gaseous dichlorodioxotungsten (WO2Cl2), Cl atom (bonded to W; one of 2 alike), isolated gas-phase molecule by all-electron r2SCAN ΔSCF on r2SCAN+rVV10 geometries (remark: its lab check passed, but lacked some of these elements) -> core-level Cl 2p3/2 binding-energy shift (relative to Cl bonded to H in gaseous HCl) -0.49 eV
amorphous In-Ga-Zn oxide (In:Ga:Zn = 3:2:1), O atom (bonded to 1 In, 1 Ga and 2 Zn; 3.24 Å from the defect) at interstitial H (charge -1; as H on metal; nearest metals In at 1.8 Å, In at 1.9 Å, Zn at 3.0 Å, In at 3.2 Å and Ga at 3.2 Å) by LAK on r2SCAN geometries (remark: such values missed their lab check; a learned potential made the glass; usually not the lowest form at this charge; includes a lasting rearrangement of the glass) -> quadrupole coupling C_Q of ¹⁷O 2.22 MHz
c-silicon, Te_Si–Ge_Si complex, total magnetic moment 1 μB for q = +1 and 0 μB for q = 0 by r²SCAN (remark: depends on the cell's size; from an extrapolated curve; such barriers missed their lab check, and real ones can be far lower) -> classical capture barrier from the configuration-coordinate curves (electron capture at charge +1) 0.27 eV
I-for-H exchanged 4H-SiC(0001) (12.2 per nm²) starting from one H on every top Si, removal of one surface atom as CI4(g), 0.98 nm² supercell by r2SCAN+rVV10 (remark: not checked against measurements; a rebuilt layer, which a real surface needn't reach; an upper bound; on the hexagonally stacked one of this polytype's two terraces) -> removal energy (at the easiest site found, with any ligands taken from the surface) 4.29 eV
Ir(acac)3* → Ir(CH3C(O)CC(CH3)O)(acac)2* + H* on CH3-modified Ir(211) (CH3 coverage 5.5 nm⁻²), 1.82 nm² cell, acac: acetylacetonate by RPBE//rev-vdW-DF2 -> energy of the transition state less that on the clean surface, both relative to the gas 2.61 eV
alpha-arsenic telluride, Pd_As defect, at the 4i position with 6 Te nearest neighbours at 2.87 Å on average by G0W0@r2SCAN + r2SCAN+rVV10 relaxation energies (remark: spin-orbit coupling matters here, and is left out; less sure for a partly filled d or f shell; not converged with the cell's size; not checked against measurements) -> transition level above valence band (+1/0) 0.48 eV
cation-codoped polar orthorhombic Hf0.5Zr0.5O2 containing Ga (6.25% of cation sites) and P (6.25% of cation sites), σ = 0, Hf14Zr14Ga2P2O64 SQS (one configuration), monodomain, direction 1 = longest axis, direction 3 = +P defined from the fluorite structure by r²SCAN (remark: not checked against measurements) -> piezoelectric constant e31 -2.75 C/m², piezoelectric constant e32 -2.15 C/m², piezoelectric constant e15 -0.40 C/m², piezoelectric constant e24 0.44 C/m²
a-ZrO2/a-Al2O3 stack, O atom (bonded to 2 Al at 1.72 to 1.76 Å with an angle of 139°; 5.2 Å from the defect's centre; 5.5 Å into the amorphous Al2O3 from the interface) at an O vacancy (charge 0; 3.0 Å into the amorphous Al2O3 from the interface) in a stack by HSE06 ΔSCF (remark: atoms' shifts narrowly missed their lab check; one small model of the interface) -> core-level O 1s binding-energy shift (relative to the same atom without the defect) 0.45 eV
baddeleyite (zirconia), Si_Zr–N_O complex, charge +2, spin 1/2, on the O site with 3 Zr at a mean 2.09 Å, about C1 symmetry, nucleus: Zr with 6 O at 2.05 to 2.28 Å and 1 N at 2.24 Å, 2.24 Å from the atom with the most spin by r2SCAN on HSE06 geometries (remark: the isotropic part lacks core polarization; in a test radical the isotropic part was over 25% off the all-electron value) -> axial ⁹¹Zr hyperfine coupling b (A∥ = a + 2b) 0.68 MHz
orthorhombic-phase Hf0.5Zr0.5O2 with TiN(111) top and bottom electrodes, Zr atom (bonded to 6 O at 2.07 to 2.31 Å and 1 F at 2.16 Å; bonded to the added F; 2.8 Å into the orthorhombic Hf0.5Zr0.5O2 from the electrode's outer plane that the polarization points towards) at interstitial F (1.1 Å outside the electrode's outer plane that the polarization points towards) in a stack by PBEsol ΔSCF on r2SCAN geometries (remark: atoms' shifts narrowly missed their lab check; one small model of the interface; the stack's own moments are left out; a final state screened by an electron from the metal, up to 1 eV under the poorly screened one; the oxide's binding energies are probably too high) -> difference of the Zr 3d binding energy from that of gaseous ZrF4 (the solid's counted from the Fermi level, and the gas's from the vacuum level) -9.10 eV
diamond-cubic germanium, Fe_Ge defect, at the measured lattice, charge -2, spin 2, about D2d symmetry, nucleus: Ge with 4 Ge at 2.43 to 2.45 Å, 6.17 Å from the atom with the most spin, mean of 4 alike by DD-PBE0 on HSE06 geometries -> net spin on the atom (in its Voronoi cell) 0.010 electrons
beryllium-doped wurtzite ZnO (25% of cation sites), (0001) film, εxx = εyy = +3%, single SQS cell (Zn36Be12O48), lowest unconstrained switching pathway found, 48 f.u. switched by HSE06 on r2SCAN+rVV10 geometries (remark: not checked against measurements) -> switching barrier 35.9 meV per formula unit
coherent, periodic multilayer of rock-salt-type SrO and BaO with layers parallel to (111), R-3m symmetry, alternating blocks of 3 and 1 cation planes, mechanically free by GGA-PBEsol (remark: not checked against measurements) -> lowest zone-center optical phonon (32-atom cell, no LO-TO splitting) 59 cm-1, highest zone-center optical phonon (32-atom cell, no LO-TO splitting) 434 cm-1
Ru(dmpd)2 adsorbed on Ru(10-15) precovered with 5.9 CO per nm², 1.69 nm² cell, dmpd: 2,4-dimethylpentadienyl by rev-vdW-DF2 (remark: this method missed its lab check on clean surfaces; an adsorbed state may be short-lived; it binds differently on the clean surface) -> change in adsorption energy from the clean surface (positive if weaker) 1.15 eV
cubic AlOs (Pm-3m), Br bound to the Os vacancy, Br coordinated by 8 Al and 6 Os, vacancy formation energy included, Br from HBr releasing H2, removed Os referenced to elemental Os by r2SCAN+rVV10 on rescaled r2SCAN geometries (remark: not checked against measurements) -> solution energy (without zero-point energy) 4.07 eV, solution energy (with zero-point energy from r2SCAN) 4.06 eV
bilayer of GaSe-type Ga2SSe (S-Ga-Ga-Se from the bottom) on H-MoTe2 in AbA AbbA stacking, stacking notation starts at the bottom, capitals mark anions, common in-plane lattice imposed on the layers by r2SCAN+rVV10 (remark: not checked against measurements) -> energy relative to AbA BccB stacking 74.44 meV per unit cell, interlayer spacing between the facing atomic planes 4.040 Å, electrostatic potential step (vacuum above minus below) 239.7 mV
interstitial Ge atom in sp²-bonded a-BN, charge state 0, averaged over cells by r2SCAN+rVV10 on r2SCAN geometries (remark: not checked against measurements; the glass is a bond-switching model; the guest binds to a flaw of the glass in some cells; a lower path may be missing; the glass settles at the lowest site, which raises the barrier; may be too low, as a lower state was found) -> barrier to migrate 10 Å from its lowest site 3.80 eV
amorphous In-Ga-Zn oxide (In:Ga:Zn = 2:1:3), O atom (bonded to 1 In, 1 Ga and 1 Zn; 3.30 Å from the defect) at an O vacancy holding one H (charge -1; as H on metal; the missing O was bonded to 2 In and 2 Zn; nearest metals Zn at 1.8 Å, Zn at 1.9 Å, In at 2.4 Å, In at 3.1 Å and Zn at 3.5 Å) by HSE06 on r2SCAN geometries (remark: such values missed their lab check; a learned potential made the glass; the structure isn't a minimum in HSE06; it may ionize in a larger cell; metals trap two of the electrons, and in HSE06 such forms are almost never as stable as charge +1) -> quadrupole coupling C_Q of ¹⁷O 3.17 MHz
hydroxylated α-Al2O3(1-102), with 4.1 terminal OH and 4.1 bridging OH per nm², C atom (in C5H7O2; bonded to O and 2 C; one of 2 alike) of reacted acetylacetone (enol) (split into C5H7O2 (on Al) and H (on O)), coverage 0.82 per nm² by r2SCAN on r2SCAN+rVV10 geometries (remark: other products may be lower) -> Bader charge of C (ground state) 0.80 e, Bader charge of C (with the core hole, counting its charge) -0.32 e, adsorbate's gain of Bader electrons with the core hole (which overstates the charge transfer) 0.23, range of the initial-state C 1s shifts over the like atoms (highest less lowest) 0.24 eV
amorphous In-Ga-Zn oxide (In:Ga:Zn = 5:1:6), O atom (bonded to 2 In and 1 Ga at 1.83 to 2.10 Å), defect-free, quenched sample 5 by HSE06 on r2SCAN geometries (remark: such values missed their lab check; a learned potential made the glass) -> quadrupole coupling C_Q of ¹⁷O 4.79 MHz
a-HfO2/a-In2O3 stack, O atom (bonded to 3 In at 2.06 to 2.28 Å; 3.4 Å from the defect's centre; 5.4 Å into the amorphous In2O3 from the interface) at Al on In's site with added H (charge +1; 3.5 Å into the amorphous In2O3 from the interface) in a stack by PBEsol ΔSCF on HSE06 geometries (remark: atoms' shifts narrowly missed their lab check; one small model of the interface; includes a wider rearrangement of the stack) -> core-level O 1s binding-energy shift (relative to the same atom without the defect) 0.32 eV, initial-state part of the O 1s shift (relative to the same atom without the defect) 0.36 eV, final-state (screening) part of the O 1s shift (relative to the same atom without the defect) -0.04 eV
amorphous oxide of Ga and Zn in the atomic ratio 2:1, Ga atom (bonded to 4 O; 3.97 Å from the defect) at an O vacancy with two H 3.4 and 5.8 Å away (charge +2; as one H on metal and a hydroxyl; the missing O was bonded to 2 Ga and 1 Zn; the metals nearest to the vacant site are Ga at 1.7 Å, Ga at 2.0 Å, Zn at 2.2 Å, Ga at 3.3 Å and Zn at 3.4 Å) by r²SCAN (remark: not checked against measurements; a learned potential made the glass; includes a lasting rearrangement of the glass; without the cell's charged background, about 0.2 eV higher per unit of positive charge; with the core hole its sign may differ) -> initial-state Ga 1s binding-energy shift (relative to its element's mean in the defect-free film) 0.02 eV, initial-state Ga 1s binding-energy shift (relative to the same atom without the defect) 0.28 eV
diffusion of the interstitial O along the coincidence interface of C54 TiSi2(001) with Ti-terminated TiN(111), lattice-matched with 7:19 surface cells at a relative rotation of 4.2°, TiN lattice strained -3.1% and -3.6%, lattice parameters ordered a < b < c by GGA-PBEsol (remark: the same calculation in r2SCAN missed its lab check; an idealized interface; not relaxed in its magnetic state; the interface was relaxed in a higher electronic state) -> migration barrier (along [110]) 1.72 eV, migration barrier (in the plane, perpendicular to [110]) 1.72 eV, migration barrier in the easiest direction minus the bulk's 1.36 eV, migration barrier in the easiest direction minus the bulk's, plus the segregation energy -1.36 eV
elementary step Mo((CH3)3CN)2(NH2)* → Mo((CH3)3CN)2* + NH2* on the Mo/N-terminated β-Mo2N(001) surface by harmonic transition-state theory on RPBE//rev-vdW-DF2 (remark: the program warned about an electronic state) -> log10 of the forward rate constant in s⁻¹ (200 °C) 9.2, log10 of the forward rate constant in s⁻¹ (300 °C) 10.0, log10 of the forward rate constant in s⁻¹ (400 °C) 10.6, log10 of the backward rate constant in s⁻¹ (300 °C, per site at unit coverages) 7.1